Task: estimate the DFT-r2SCAN result for neutral antisite Te on the Bi sublattice in a sheet of Bi₂GeTe₄ (under +1% of biaxial strain in its plane, 28-atom cell) (remark: doubtful).
Answer: net spin magnetization integrated over the cell 0.939 μ_B and largest atomic spin magnetic moment 0.282 μ_B

Task: estimate the DFT-r2SCAN result for Li substituting for Co in a sheet of CoCl2 (14.3% Li).
Answer: E_vac − E_CBM 6.85 eV